Relaxed structures from a DFT study of Hg on Mg's site in MgO (Fm-3m)

They can include metastable forms, forms that only their symmetry keeps from distorting, and reference structures, such as a clean host or a free molecule. Many lattices were held, and may come from another functional. Learned potentials proposed many of the starting structures, and made any amorphous part.

A supercell with the defect (1 Hg, 79 Mg and 80 O atoms, charge -1, net moment 1 μB), relaxed in HSE06:
160
Lattice="4.2038 8.4076 -8.4076 8.4076 8.4076 4.2038 8.4076 -8.4076 4.2038" pbc="T T T"
Mg 4.202 6.301 -6.303
O 6.306 6.304 -6.305
Mg 6.307 8.409 -6.3
O 8.437 8.408 -6.277
O 8.375 2.127 -4.208
Mg 10.505 2.107 -4.206
O 2.102 4.204 -4.204
Mg 4.199 4.2 -4.197
O 6.301 4.209 -4.203
Mg 8.401 4.208 -4.209
O 10.484 4.236 -4.205
O 4.2 6.281 -4.172
Mg 6.296 6.309 -4.201
O 8.401 6.307 -4.204
Mg 10.498 6.313 -4.205
O 6.325 8.408 -4.173
Mg 8.405 8.408 -4.201
O 10.513 8.408 -4.198
O 8.401 10.508 -4.204
Mg 10.498 10.502 -4.205
O 10.484 12.578 -4.205
Mg 6.306 0 -2.102
O 8.376 0 -2.083
Mg 10.505 0.001 -2.102
O 2.103 2.103 -2.101
Mg 4.207 2.099 -2.093
O 6.306 2.105 -2.102
Mg 8.405 2.098 -2.111
O 10.509 2.103 -2.103
Mg 12.61 2.109 -2.099
O 14.712 2.103 -2.101
O 4.204 4.199 -2.097
Mg 6.306 4.204 -2.102
O 8.407 4.199 -2.107
Mg 10.513 4.207 -2.106
O 12.61 4.236 -2.076
Mg 14.709 4.207 -2.105
O 6.306 6.302 -2.102
Mg 8.408 6.293 -2.111
O 10.511 6.31 -2.107
Mg 12.61 6.313 -2.09
O 14.708 6.31 -2.103
Mg 16.813 6.309 -2.098
Mg 6.306 8.408 -2.102
O 8.415 8.408 -2.117
Mg 10.521 8.407 -2.108
O 12.618 8.407 -2.106
Mg 14.708 8.407 -2.113
Mg 8.407 10.523 -2.111
O 10.51 10.505 -2.107
Mg 12.61 10.502 -2.09
O 14.709 10.505 -2.103
Mg 16.814 10.507 -2.098
Mg 10.514 12.608 -2.107
O 12.61 12.578 -2.076
Mg 14.709 12.608 -2.106
O 12.609 0 -1.846
Mg 8.413 8.408 -0.084
Mg 6.314 -2.115 0
O 8.408 -2.1 -0.007
Mg 10.513 -2.099 0.002
O 2.361 0.001 0.003
Mg 4.287 -0.001 0.005
O 6.32 0 0.007
Mg 8.405 0 -0.002
O 10.48 0 0.03
Mg 2.109 2.109 0.001
O 4.235 2.128 0.003
Mg 6.315 2.115 0
O 8.408 2.1 -0.007
Mg 10.513 2.099 0.002
O 12.608 2.127 0.032
Mg 14.704 2.099 0.003
Mg 4.211 4.208 0.005
O 6.31 4.209 0
Mg 8.412 4.2 -0.007
O 10.51 4.204 0
Mg 12.607 4.208 0.007
O 14.709 4.199 0.001
Mg 16.808 4.2 -0.005
Mg 6.315 6.31 -0.002
O 8.412 6.281 -0.032
Mg 10.506 6.308 -0.001
O 12.611 6.307 0.007
Mg 14.704 6.293 0
O 16.784 6.28 -0.004
Mg 18.913 6.301 -0.001
O 10.538 8.408 -0.03
Mg 12.615 8.407 0.002
O 14.699 8.408 -0.007
Mg 16.732 8.408 -0.005
O 18.659 8.408 -0.001
Mg 10.506 10.507 -0.002
O 12.611 10.508 0.007
Mg 14.704 10.523 0
Mg 12.606 0 0.082
O 8.41 8.409 1.841
O 4.204 -4.204 2.102
Mg 6.31 -4.201 2.106
O 8.409 -4.171 2.076
Mg 10.506 -4.2 2.106
Mg 4.205 -2.099 2.098
O 6.31 -2.098 2.103
Mg 8.408 -2.095 2.09
O 10.509 -2.098 2.106
Mg 12.612 -2.115 2.111
Mg 6.312 0 2.113
O 8.401 0 2.106
Mg 10.499 0 2.107
O 12.604 0 2.116
Mg 4.206 2.1 2.099
O 6.31 2.097 2.103
Mg 8.409 2.094 2.09
O 10.509 2.097 2.107
Mg 12.611 2.115 2.111
O 14.713 2.105 2.102
O 4.204 4.204 2.102
Mg 6.311 4.201 2.106
O 8.409 4.171 2.076
Mg 10.506 4.201 2.107
O 12.612 4.209 2.107
Mg 14.713 4.204 2.102
O 16.815 4.209 2.097
O 6.307 6.305 2.101
Mg 8.409 6.299 2.099
O 10.51 6.305 2.103
Mg 12.613 6.309 2.111
O 14.713 6.302 2.102
Mg 16.813 6.309 2.093
O 18.916 6.305 2.101
Mg 10.516 8.408 2.1
O 12.642 8.408 2.083
O 8.407 -6.047 4.204
O 10.535 -4.172 4.205
Mg 8.407 -4.118 4.203
O 8.408 -2.08 4.204
Mg 10.521 -2.095 4.205
O 12.618 -2.1 4.204
Mg 8.408 0 4.204
O 10.505 0 4.197
Mg 12.614 0 4.201
O 14.694 0 4.173
O 8.408 2.08 4.204
Mg 10.522 2.094 4.205
O 12.618 2.1 4.204
Mg 14.723 2.098 4.202
O 16.819 2.127 4.172
Mg 8.408 4.116 4.205
O 10.535 4.17 4.205
Mg 12.618 4.199 4.209
O 14.718 4.198 4.203
Mg 16.82 4.208 4.197
O 8.409 6.044 4.205
Mg 10.513 6.3 4.207
O 12.643 6.281 4.207
Hg 8.409 8.407 4.198
O 12.581 0 6.277
Mg 14.712 0.001 6.301
O 14.714 2.102 6.305
Mg 16.818 2.107 6.302
